Calculations on SiC3O8 (C2) with SevenNet-0 (machine-learned potential) yield a G_VRH of 49.62 GPa, an E_VRH of 123.7 GPa, a maximum phonon frequency at Γ (simulation cell) of 1227 cm^-1, a Voigt-Reuss-Hill Poisson ratio ν_VRH of 0.246, a polycrystalline longitudinal elastic wave velocity vl of 7.604 km s⁻¹ and a transverse wave speed cT in a polycrystalline solid of 4.411 km s⁻¹.
With PET-OMat-S (machine-learned potential), we obtain for ordered Cd0.75Zn0.25Te (#121) an enthalpy of formation of -0.46 eV atom⁻¹.
Calculations on In2PAs (Cm) with N12 yield a calculated energy gap between occupied and unoccupied states of 0.112 eV.
With HSE06 hybrid DFT, we obtain for Ti6RuFe (100) (#139) (d_slab = 4.2 Å) (remark: doubtful: it includes the strain energy of another functional's geometry) a surface energy per unit area of 2.09 J m-2.